1. intergranular diffusion of Mn along the Σ5 (001) twist grain boundary of fcc Cu: DFT-PBEsol (remark: the same calculation in r2SCAN missed its lab check) E_m of the Mn–vacancy complex on Cu sites, ∥ [310] 0.36 eV
2. the reaction AlH3(N(CH3)3)* → AlH2(N(CH3)3)* + H* on Al/Co-terminated CoAl(110) precovered with 6.6 Cl per nm², 0.91 nm² cell: harmonic transition-state theory on r²SCAN+rVV10//rev-vdW-DF2 (remark: the same calculation in rev-vdW-DF2 missed its lab check on clean surfaces' barriers; the layer rearranges into a higher form than its reference, and a lower one may exist; the energy of spin polarization is rev-vdW-DF2's; the slab's lower magnetic state isn't used; may be too fast, as any rise to the separated fragments isn't counted) log10 of the forward rate coefficient in s⁻¹ at 200 °C 11.9, log10 of the forward rate coefficient in s⁻¹ at 300 °C 12.2, log10 of the forward rate coefficient in s⁻¹ at 400 °C 12.3
3. O-vacancy defect near the interface of an amorphous ZrO₂ film on amorphous Al₂O₃, 5.2 Å into the amorphous Al2O3 from interface 1: TASK (remark: one site in one model; a metastable level in HSE06; the same calculation in HSE06 missed its lab check) +1/0 trap level above the valence band edge of amorphous ZrO₂ 2.30 eV
4. interstitial sulfur impurity just beneath the (111) face of platinum, 2.1 S atoms/nm², most stable site up to 2.15 Å deep: BEEF-vdW on rescaled rev-vdW-DF2 geometries (remark: the same calculation in rev-vdW-DF2 missed its lab check on pure metals) reaction energy for H₂S(g) → S(absorbed) + H₂(g) (negative if exothermic) 0.75 eV, E_rel with respect to S_ads 2.54 eV
5. gaseous CH2CCHCHCHCCH, 10 Pa in 100 Pa of N2: unimolecular rate theory on r²SCAN-D4//PBE0-D3(BJ) (remark: the same calculation in ωB97M-V missed its lab check on main-group rates; faster routes may be missing) log10 of the upper limit to the total single-step unimolecular decomposition rate in s⁻¹ at 100 °C -28.4, log10 of the upper limit to the total single-step unimolecular decomposition rate in s⁻¹ at 200 °C -18.8, log10 of the upper limit to the total single-step unimolecular decomposition rate in s⁻¹ at 300 °C -12.5, log10 of the upper limit to the total single-step unimolecular decomposition rate in s⁻¹ at 400 °C -8.0, temperature giving an upper bound of 0.01 s⁻¹ on the total first-order rate constant for one-step unimolecular decomposition 605 °C
6. amorphous indium zinc oxide with an atomic In:Zn ratio of 1:1, O atom (bonded to 2 In and 2 Zn; 3.56 Å from the defect) (the lower in shift of 2 such) at an O vacancy (charge +2; the missing O was bonded to 1 In and 2 Zn; nearest metals Zn at 2.0 Å, Zn at 2.1 Å, In at 2.2 Å, Zn at 3.4 Å and Zn at 3.6 Å): DFT-r2SCAN (remark: not checked against measurements; a learned potential made the glass; without the cell's charged background, about 0.2 eV higher per unit of positive charge; with the core hole its sign may differ) initial-state oxygen 1s core-electron binding energy minus its mean value in the film without defects -0.21 eV, ΔE_B(O 1s, initial state) with respect to the same site in the defect-free cell -0.38 eV
7. short-circuited Pt(111)/wurtzite AlN(0001)/Pt(111) capacitor, 8 cation planes thick, fcc Pt strained to fit the film, abrupt single-domain model, with 2/3 N added for each outermost cation at its top interface, polarized away from the top interface: r²SCAN+rVV10 (remark: not checked against measurements; an electrode reconstructed; an electrode reconstructed in the reference capacitor) n-type Schottky barrier shift at the top interface with respect to the stoichiometric case 0.27 eV
8. amorphous phase of In-Ga-Zn-O with 1:3:6 cation stoichiometry, O atom (bonded to 1 Ga and 2 Zn; to 2 Ga and 1 Zn without the defect; 1.93 Å from the defect) at an O vacancy (charge +2; the missing O was bonded to 1 Ga and 3 Zn; nearest metals Zn at 2.2 Å, Ga at 2.3 Å, Zn at 2.5 Å, Zn at 2.6 Å and Ga at 3.1 Å): LAK on r²SCAN geometries (remark: such values missed their lab check; a learned potential made the glass; includes a lasting rearrangement of the glass) ¹⁷O C_Q -4.84 MHz